Task: estimate the r²SCAN result for Mn2Pd in Fd-3m.
Answer: largest atom-resolved magnetic moment 3.57 μ_B, volume magnetization μ0M 0.00 T, spin polarization ratio at the Fermi energy (absolute value) 0.00 % and energy change from FM to the most stable non-FM ordering -214 meV per magnetic atom